First-principles data

Crystal & System & Functional & Remark & Result \\
\hline
one Ta atom on substrate-free monolayer 1H-MoTe$_{2}$ with an isolated O_Te point defect in the top Te sublayer & where it lands from below & r2SCAN+rVV10 & this method missed its lab check & h above the central plane of the sheet -3.34 Å \\
Sc adatom on a free-standing 1T-PtS$_{2}$ monolayer containing a single top-layer S vacancy & where it lands from below & r2SCAN+rVV10 & this method missed its lab check & h above the central plane of the sheet -1.72 Å \\
Sr adatom on a free-standing 1T-ZrS$_{2}$ monolayer containing a single top-layer S vacancy & at the transition state for passing through & r2SCAN+rVV10 & - & h above the central plane of the sheet 0.84 Å; Bader effective charge of Sr, positive for electron loss 1.42 e; local magnetic moment on the Sr atom from Hirshfeld partitioning 0.00 μ_B; N↑ − N↓ 0.0 μ_B; shortest Sr–S distance d$_{min}$ 2.67 Å; shortest Sr–Zr distance d$_{min}$ 3.04 Å \\
Hf adatom on a free-standing 1T-HfSe$_{2}$ monolayer containing a single top-layer Se vacancy & where it lands from above & r2SCAN+rVV10 & this method missed its lab check & h above the central plane of the sheet 2.23 Å \\
Sr/h-BN free-standing monolayer with a pentagon-heptagon grain boundary, tilt angle 21.8°, homoelemental N-N bonds (one Sr atom) & where it lands from above & r2SCAN+rVV10 & this method missed its lab check & h above the central plane of the sheet 2.09 Å \\
one P atom on free-standing monolayer 1H-WS2 with one S vacancy in the upper face & where it lands from above & r2SCAN+rVV10 & - & vertical height above the monolayer's mid-plane 1.54 Å; Bader net charge Q_P -0.49 e; m_P within the PAW augmentation sphere 0.13 μ_B; shortest distance between the guest P and the W atoms of the sheet 2.39 Å; maximum displacement of the membrane atoms 0.14 Å; total m$_{spin}$ 1 μ_B \\
Ca adatom on a free-standing 1T-TiS$_{2}$ monolayer containing a single top-layer S vacancy & where it lands from above & r2SCAN+rVV10 & this method missed its lab check & h above the central plane of the sheet 2.33 Å \\
lone zirconium atom on a free-standing one-layer 1H-WS$_{2}$ membrane with a top-side S vacancy dimer & where it lands from above & r2SCAN+rVV10 & this method missed its lab check & h above the central plane of the sheet 2.05 Å \\
Zr adatom on free-standing single-layer hexagonal BN with an SW defect & where it lands from below & r2SCAN+rVV10 & this method missed its lab check; the atom heals the defect & h above the central plane of the sheet -1.84 Å \\
Ta adatom on free-standing 1H-MoSe$_{2}$ monolayer with a MoSe_3 vacancy cut from the upper face, one Mo removed with three of its Se neighbours & at its deepest site & r2SCAN+rVV10 & - & h above the central plane of the sheet -0.11 Å; Bader effective charge of Ta, positive for electron loss 1.43 e; local magnetic moment on the Ta atom from Hirshfeld partitioning 0.11 μ_B; N↑ − N↓ 1 μ_B; shortest Ta–Se distance d$_{min}$ 2.47 Å; shortest Ta–Mo distance d$_{min}$ 3.12 Å \\
one Sc atom on free-standing monolayer 1H-MoSe2 with O in place of one Se of the upper face & where it lands from below & r2SCAN+rVV10 & this method missed its lab check & h above the central plane of the sheet -3.08 Å \\
lone Cr atom on unsupported monolayer 1H-MoS$_{2}$ with one S vacancy on the upper face, under 4% in-plane biaxial tension & where it lands from below & r2SCAN+rVV10 & this method missed its lab check & h above the central plane of the sheet -2.82 Å \\
one Cd atom on substrate-free monolayer 1H-MoSe$_{2}$ with an isolated O_Se point defect in the top Se sublayer & where it lands from above & r2SCAN+rVV10 & this method missed its lab check & h above the central plane of the sheet 3.63 Å \\
one B guest atom on free-standing monolayer 1H-MoS$_{2}$ in which one S of the top face is swapped for O & at a site where it displaces an atom of the sheet & r2SCAN+rVV10 & bonds of the sheet break open & vertical height above the monolayer's mid-plane 1.58 Å; lateral distance from the defect center 0.20 Å; shortest distance between the guest B and the O atoms of the sheet 1.23 Å; shortest distance between the guest B and the Mo atoms of the sheet 2.38 Å \\
one Ga atom on free-standing monolayer 1H-MoSe2 with a vacancy of one Mo and three of its Se neighbours (cut from the upper face) & at its deepest site & r2SCAN+rVV10 & - & h above the central plane of the sheet 0.10 Å; Bader effective charge of Ga, positive for electron loss 0.52 e; local magnetic moment on the Ga atom from Hirshfeld partitioning 0.03 μ_B; N↑ − N↓ 1 μ_B; shortest Ga–Se distance d$_{min}$ 2.47 Å; shortest Ga–Mo distance d$_{min}$ 2.68 Å \\